DFT results

## elementary step Ru(1,3-cyclohexadiene)(CO)3* → Ru(CO)3* + 1,3-cyclohexadiene* over Ru(10-15), chd: 1,3-cyclohexadiene
harmonic transition-state theory on rev-vdW-DF2 results
remark: this method missed its lab check on barriers; the barrier may be far too high, as the path may not begin at the reactant's lowest pose; it probably has a faster way to split; DFT didn't follow the whole path
log10 k_fwd (s⁻¹) at 200 °C: 0.9
log10 k_fwd (s⁻¹) at 300 °C: 2.8
log10 k_fwd (s⁻¹) at 400 °C: 4.2

## reaction Hacac* → acac* + H* on Ni/Si-terminated NiSi(010) (axes b < a < c), Hacac: acetylacetone (enol), acac: acetylacetonate
harmonic transition-state theory on RPBE//rev-vdW-DF2 results
log10 k_fwd (s⁻¹) at 200 °C: 10.8
log10 k_fwd (s⁻¹) at 300 °C: 11.2
log10 k_fwd (s⁻¹) at 400 °C: 11.5
lg(k_rev/s⁻¹) at 300 °C, site-normalised, unit coverages: 1.8
log10 of the reaction probability per gas-surface collision at 300 °C: -4.4